With PBEsol (partly with r2SCAN force constants) + T-matrix and Boltzmann transport, we obtain for a vacancy on Si's site in 4H-SiC [P63mc] (4H polytype, quasi-cubic (k) Si site, charge +2, no free-carrier scattering, 1e20 defects/cm³, 300 K, relaxation-time approximation) (remark: the same calculation in r2SCAN missed its lab check on dopants that give free carriers; the defect's scattering is probably a little low; the change in the bonds probably reaches beyond the atoms calculated; rough, as its electronic state depends on the k-points; a lower structure may have been missed; this charge state may not be the stable one; sensitive to a small gap between the defect's levels) a frequency below which phonons carry 50% of the heat of 2.3 THz and a cutoff phonon mean free path for 50% accumulation of κ_lat of 1300 nm.